When K3(TeO3)I [P3] is calculated with r²SCAN, the formation energy is -1.58 eV/atom.
We ran r2SCAN+U on Ba1 Mn1 Nb1 O5 [#2] and found that its calculated density is 5.96 g/cm³.
We ran a test of r2SCAN's magnetic order (no splitting calculated) on In1 O4 Os1 [#13] (remark: not an altermagnet) and found that its HSE06 mean altermagnetic band splitting is 0.000 eV.
When the (132) surface of Fe6GaAl5 [Cmmm] is calculated with r²SCAN, the specific surface energy is 1.58 J/m2.
We ran r2SCAN+rVV10 on Sb1 Te2 [#164] (without spin polarization) and found that its average volume per atom is 31.8 Å^3/atom.
When Ag1 Au1 In2 Te4 [#111] is calculated with r²SCAN, the total magnetic moment per atom is 0.00 μB/atom.
We ran r²SCAN on Ti1 U1 [#191] and found that its formation energy is -0.05 eV/atom.
We ran r²SCAN on FrK2As [P63cm] and found that its total magnetic moment per atom is 0.00 μB/atom.
We ran r2SCAN+D4 on Bi2PoTeS [P21/m] and found that its bulk elastic modulus is 29 GPa.
We ran r2SCAN+rVV10 on ordered In0.875Ga0.125P [#216] and found that its total magnetic moment per atom is 0.00 μB/atom.
We ran r²SCAN on B18 Mn1 Ta8 [#166] and found that its total magnetic moment per atom is 0.00 μB/atom.
We ran r2SCAN+U+rVV10 on Cr1 O6 Sn2 [#14] and found that its average volume per atom is 11.1 Å^3/atom.
When Cd1 Ni1 O4 Rh1 [#74] is calculated with r2SCAN+U, the bulk elastic modulus is 164 GPa.
We ran r²SCAN on MnPdPt [Pmmm] and found that its bulk elastic modulus is 179 GPa.
We ran r2SCAN+rVV10 on SiSe2 (silicon diselenide) [#122] and found that its calculated density is 4.03 g/cm³ and its E_coh per atom is 3.91 eV/atom. In experiments on SiSe2 (phase not stated), the density is 3.665 g/cm³ and the cohesive energy is 3.61 eV per atom (heats of formation).
When Mn1 Pr2 Te5 Tl1 [#13] is calculated with r²SCAN (remark: 4f levels left out), the calculated energy band gap is 0.00 eV.
We ran r²SCAN on Na1 P1 Sr1 (011) [#62] and found that its specific surface energy is 0.67 J/m2.
When Cu4 O4 Sn1 [#1] is calculated with r2SCAN+rVV10 (remark: the magnetic order is undecided), the total magnetic moment per atom is 0.00 μB/atom.
When Ga3 La1 O6 [#142] is calculated with r²SCAN, the total magnetic moment per atom is 0.00 μB/atom.
When Al1 C1 N1 Si1 [#156] is calculated with r²SCAN, the average volume per atom is 10.4 Å^3/atom.
We ran r2SCAN+DMFT at 600 K with a fixed double counting on NbV3Cr4Al4 [P-3m1] and found that its magnetic-ion share of the DMFT DOS at the gap edge where that share is smaller (0 if gapless or if a wide band sets the gap) is 0.00 %.
We ran r²SCAN on R8 germanium (10-10) and found that its specific surface energy is 0.82 J/m2. When Ge (Fd-3m) is measured, the surface energy is 1.06 J/m² ({111} implied).
We ran r²SCAN on O3 Zr5 [#165] and found that its formation energy is -2.18 eV/atom.
We ran HSE on Mg3 O4 V1 [#13] and found that its calculated energy band gap is 3.38 eV.
We ran r2SCAN+rVV10 on La2 Te4 V1 [#74] and found that its calculated density is 5.98 g/cm³, its E_compound − E_competing phases is 172 meV per atom and its E_coh per atom is 4.70 eV/atom.
We ran r²SCAN on S2 Ti1 V1 [#164] and found that its total magnetic moment per atom is 0.00 μB/atom.
When the (11-25) surface of As2Te3 [P31] is calculated with r2SCAN+rVV10, the specific surface energy is 0.31 J/m2.
We ran PBE0 on Cl3 Cs2 Li1 [#62] and found that its total magnetic moment per atom is 0.00 μB/atom.
We ran r2SCAN+U on Ca1 Fe1 O2 [#166] and found that its calculated density is 4.52 g/cm³ and its E_compound − E_competing phases is 49 meV per atom.
When Cu1 Fe1 Li2 O4 [#119] is calculated with r2SCAN+U, the calculated density is 4.74 g/cm³ and the E_compound − E_competing phases is 17 meV per atom.
We ran r2SCAN+rVV10 on ThTe2 (thorium ditelluride) [#71] and found that its calculated density is 8.39 g/cm³, its E_compound − E_competing phases is 10 meV per atom, its E_coh per atom is 5.16 eV/atom and its density of states at the Fermi energy is 0.22 per eV per atom.
When Hf1 V1 Zn2 [#160] (without spin polarization) is calculated with r²SCAN, the formation energy is -0.17 eV/atom.